GGA-PBEsol run on C40 VSi2 (P6_222, No. 180), (11-20) surface plane, d_slab = 7.5 Å finished: electronic density of states near the Fermi level (within about 0.2 eV) = 0.718 states/eV per atom
HSE run on Sc2Ni6B (Fm-3m, No. 225), (111) surface plane, d_slab = 17.3 Å finished: electronic density of states near the Fermi level (within about 0.2 eV) = 0.399 states/eV per atom
r2SCAN+rVV10+SOC run on MoPd3 (R-3m, No. 166), (11-20) surface plane, d_slab = 11.0 Å finished: electronic density of states near the Fermi level (within about 0.2 eV) = 0.923 states/eV per atom
GGA-PBEsol run on GaAl3N3Sb (P3m1, No. 156), 2D sheet, 2-layer stack (remark: doubtful) finished: electronic density of states near the Fermi level (within about 0.2 eV) = 0.206 states/eV per atom
HSE run on TaCrB4 (P6/mmm, No. 191) finished: electronic density of states near the Fermi level (within about 0.2 eV) = 0.160 states/eV per atom, spin polarization around the Fermi energy = 11.96 %, largest on-site spin moment = 2.582 Bohr magnetons
N12 run on SrMgZn (P4/nmm, No. 129) finished: electronic density of states near the Fermi level (within about 0.2 eV) = 0.686 states/eV per atom
HSE run on Fe4Rh5Zn (P4/mmm, No. 123), (110) surface plane, d_slab = 6.3 Å finished: electronic density of states near the Fermi level (within about 0.2 eV) = 0.304 states/eV per atom, spin polarization around the Fermi energy = -44.94 %, largest on-site spin moment = 3.696 Bohr magnetons
r²SCAN run on MgYPt2 (P4/mmm, No. 123) (remark: doubtful: it relaxed to a cell whose proportions differ from the given one's by over 8%) finished: electronic density of states near the Fermi level (within about 0.2 eV) = 0.336 states/eV per atom, mean Fermi velocity ⟨v_F⟩ = 8.108 10⁵ m/s, Voigt–Reuss–Hill shear modulus = 36.20 GPa, E_Hill = 98.98 GPa, c11 = 147.5 GPa, c12 = 104.0 GPa
r2SCAN+D3(BJ) run on VSn2S6 (R-3), sheet, 2 layers finished: electronic density of states near the Fermi level (within about 0.2 eV) = 0.292 states/eV per atom
r²SCAN run on Ti6N2O (P-31m, No. 162), (10-10) surface plane, d_slab = 13.4 Å finished: electronic density of states near the Fermi level (within about 0.2 eV) = 0.628 states/eV per atom
HSE run on ScNbRuRh (F-43m, No. 216), (110) surface plane, d_slab = 11.2 Å finished: electronic density of states near the Fermi level (within about 0.2 eV) = 0.439 states/eV per atom
HSE12s run on VMoN2 (P-6m2), (11-20) surface, 5.6 Å film finished: electronic density of states near the Fermi level (within about 0.2 eV) = 0.362 states/eV per atom
r²SCAN run on Sc3RhCo2Ge3 (Amm2, No. 38), (010) surface plane, d_slab = 5.5 Å finished: electronic density of states near the Fermi level (within about 0.2 eV) = 0.609 states/eV per atom, spin polarization around the Fermi energy = -20.47 %, largest on-site spin moment = 1.728 Bohr magnetons
r²SCAN run on Sc2InS, (11-20)-oriented slab, ca. 9 Å thick, in the ordered crystal's own setting, outermost S sites occupied by Se finished: electronic density of states near the Fermi level (within about 0.2 eV) = 0.679 states/eV per atom
HSE run on LaY2In (I-4m2, No. 119), (100) surface plane, d_slab = 7.1 Å finished: electronic density of states near the Fermi level (within about 0.2 eV) = 1.209 states/eV per atom
r²SCAN run on Nb4N5 (I4/m), (100) surface, 3.4 Å film finished: electronic density of states near the Fermi level (within about 0.2 eV) = 0.286 states/eV per atom